Calculated properties

We ran DFT (r2SCAN) on Zr2Co2Au (Immm) (remark: doubtful: the cells may be in different spin or electronic states, so their differences needn't come from the stated change) and found that its V/N is 16.5 A^3/atom.
We ran PET-OMAD-S+D3(BJ) (machine-learned potential) on BiGaSeO6 (P312) and found that its V/N is 11.8 A^3/atom.
When Pt6GaGe (I-42m) (-1.6% biaxial strain in the (001) plane) is calculated with DFT (r2SCAN), the density of states within about 0.2 eV of the Fermi energy is 0.554 states/eV per atom, the strain energy is 5.611 meV per atom and the average in-plane stress (tensile positive) is -3.829 GPa.
When LuNb2Al4 (I4/mmm) is calculated with hybrid DFT (HSE06), the lowest ω_opt(Γ) (< 0 if imaginary) is 98.75 cm⁻¹.